DFT results

r2SCAN run on CaRu2Si2 in Fddd, No. 70 finished: resistivity times mean free path along worst axis = 124 ×10⁻¹⁶ Ω m²
r2SCAN run on Ag2Zn in C2/c finished: resistivity times mean free path along worst axis = 11.0 ×10⁻¹⁶ Ω m²